First-principles data

| Formula | Symmetry | Method | Result |
|---|---|---|---|
| RbAgCoCl6 | C2 | r²SCAN+U+rVV10 | theoretical smallest valence-to-conduction band separation at the same k-point 0.59 eV |
| ZnIr2S4 | Fd-3m | GW (G₀W₀@r²SCAN) | theoretical smallest valence-to-conduction band separation at the same k-point 1.83 eV; quasiparticle renormalization factor Z at the VBM 0.76; QP renormalization factor Z_CBM 0.78; theoretical electronic band gap E_g with SOC included 1.87 eV; theoretical direct gap E_g,dir with spin-orbit coupling included 1.87 eV |
| NaGeOsO5 | C2/c | HSE06 | theoretical smallest valence-to-conduction band separation at the same k-point 2.37 eV |
| RbKUBr6 | P-31c | HSE06 | theoretical smallest valence-to-conduction band separation at the same k-point 3.18 eV |
| Cs2KInAs2 | Ibam | HSE06 | theoretical smallest valence-to-conduction band separation at the same k-point 1.55 eV; theoretical electronic band gap E_g with SOC included 1.42 eV |
| Ba3In2PuO9 | P-3m1 | HSE06 | theoretical smallest valence-to-conduction band separation at the same k-point 2.43 eV |
| Au2SnS3 | Cmc2_1 | HSE06 | theoretical smallest valence-to-conduction band separation at the same k-point 2.02 eV; theoretical electronic band gap E_g with SOC included 1.92 eV; theoretical direct gap E_g,dir with spin-orbit coupling included 1.95 eV |
| Na2RaSnS4 | I-42m | r²SCAN+rVV10 | theoretical smallest valence-to-conduction band separation at the same k-point 2.96 eV; theoretical electronic band gap E_g with SOC included 2.93 eV |